Calculated properties

clean W(110), Cl atom (in Cl3Si; bonded to Si) of the adsorbed product of the step SiCl4 → SiCl3* + Cl*, adsorption density 0.88 nm⁻²; r²SCAN on r²SCAN+rVV10 geometries (remark: the product may have lower forms); atoms-in-molecules (AIM) charge on Cl in the ground state -0.74 e
bare (0001)-oriented β-Si3N4 surface, Cl atom (in Cl4Si2; bonded to Si) of reacted Si2Cl6 (split into Cl4Si2 (on N and Si) and 2 × Cl (on Si)), adsorption density 0.67 nm⁻²; r²SCAN on r²SCAN+rVV10 geometries (remark: the surface is metastable, as it has a lower form; other products may be lower); atoms-in-molecules (AIM) charge on Cl in the ground state -0.71 e; Bader charge of Cl with the core hole (hole charge included) 0.02 e; number of electrons gained by the adsorbate on core-hole formation from Bader analysis, which overestimates the charge transfer 0.28
clean Rh(111), Cl atom (in Cl4Ta; bonded to Ta) of the adsorbed product of the step TaCl5 → TaCl4* + Cl*, adsorption density 1.01 nm⁻²; r²SCAN on r²SCAN+rVV10 geometries (remark: the product may have lower forms); atoms-in-molecules (AIM) charge on Cl in the ground state -0.55 e; Bader charge of Cl with the core hole (hole charge included) 0.04 e; number of electrons gained by the adsorbate on core-hole formation from Bader analysis, which overestimates the charge transfer 0.76
metallic silver (Fm-3m), Cl bound to a monovacancy, Cl adjacent to 12 Ag; r2SCAN; net Bader charge of chlorine -0.58 e; Bader atomic volume of chlorine 19.2 Å³
hydroxylated monoclinic ZrO2(-111) surface (4.5 bridging OH/nm²), Cl atom (bonded to Al, and to Zr of the surface; accepting an H bond from O) of intact adsorbed AlMe2Cl, adsorption density 0.75 nm⁻²; r²SCAN on r²SCAN+rVV10 geometries (remark: partly dissociated, with a bond stretched by over 18%; a bond of the surface opens); atoms-in-molecules (AIM) charge on Cl in the ground state -0.78 e; Bader charge of Cl with the core hole (hole charge included) -0.02 e; number of electrons gained by the adsorbate on core-hole formation from Bader analysis, which overestimates the charge transfer 0.19
bare Ta(110), Cl atom (in BCl; bonded to B) of reacted BCl3 (split into BCl (on Ta) and 2 × Cl (on Ta)), coverage 0.81 per nm²; r²SCAN on r²SCAN+rVV10 geometries (remark: other products may be lower); atoms-in-molecules (AIM) charge on Cl in the ground state -0.73 e; Bader charge of Cl with the core hole (hole charge included) -0.10 e; number of electrons gained by the adsorbate on core-hole formation from Bader analysis, which overestimates the charge transfer 0.84
bare In0.5Ga0.5As(110), Cl atom (bonded to As and In of the surface) of reacted ClF3 (split into Cl (on As and In), F (on Ga), F (on In) and F (on Ga and In)), coverage 0.69 per nm²; r²SCAN on r²SCAN+rVV10 geometries (remark: the alloy is an ordered stand-in; other products may be lower); atoms-in-molecules (AIM) charge on Cl in the ground state -0.52 e; Bader charge of Cl with the core hole (hole charge included) 0.03 e; number of electrons gained by the adsorbate on core-hole formation from Bader analysis, which overestimates the charge transfer 0.44
titanium disilicide (Cmcm), Cl bound to the Ti vacancy, Cl adjacent to 8 Si; r2SCAN; net Bader charge of chlorine -0.99 e; Bader atomic volume of chlorine 16.9 Å³
bare Cu(100), Cl atom (bonded to Zr, and to Cu of the surface; one of 4 alike) of intact adsorbed ZrCl4, coverage 0.99 per nm²; r²SCAN on r²SCAN+rVV10 geometries; atoms-in-molecules (AIM) charge on Cl in the ground state -0.64 e; Bader charge of Cl with the core hole (hole charge included) -0.04 e; number of electrons gained by the adsorbate on core-hole formation from Bader analysis, which overestimates the charge transfer 0.62
bare Mo(110), Cl atom (bonded to 3 Mo of the surface) of reacted SiH3Cl (split into SiH2 (on Mo), H (on Mo) and Cl (on Mo)), coverage 0.89 per nm²; r²SCAN on r²SCAN+rVV10 geometries (remark: other products may be lower); atoms-in-molecules (AIM) charge on Cl in the ground state -0.65 e; Bader charge of Cl with the core hole (hole charge included) -0.12 e; number of electrons gained by the adsorbate on core-hole formation from Bader analysis, which overestimates the charge transfer 0.50
bare GaN(10-10), Cl atom (bonded to Zr, and to Ga of the surface; one of 4 alike) of intact adsorbed ZrCl4, coverage 1.01 per nm²; r²SCAN on r²SCAN+rVV10 geometries; atoms-in-molecules (AIM) charge on Cl in the ground state -0.65 e; Bader charge of Cl with the core hole (hole charge included) 0.03 e; number of electrons gained by the adsorbate on core-hole formation from Bader analysis, which overestimates the charge transfer 0.28; full span of initial-state Cl 2p3/2 XPS shifts within the set of like atoms (highest − lowest) 0.16 eV
bare TiO2 rutile (110) surface, Cl atom (in Cl3Si; bonded to Si; Cl-Si 2.05 Å; one of 2 alike) of the adsorbed product of the step Si2Cl6 → SiCl3* + SiCl3* (SiCl3 = trichlorosilyl), adsorption density 0.87 nm⁻²; r²SCAN on r²SCAN+rVV10 geometries (remark: the product may have lower forms); atoms-in-molecules (AIM) charge on Cl in the ground state -0.71 e; Bader charge of Cl with the core hole (hole charge included) 0.02 e; number of electrons gained by the adsorbate on core-hole formation from Bader analysis, which overestimates the charge transfer 0.26; full span of initial-state Cl 2p3/2 XPS shifts within the set of like atoms (highest − lowest) 0.18 eV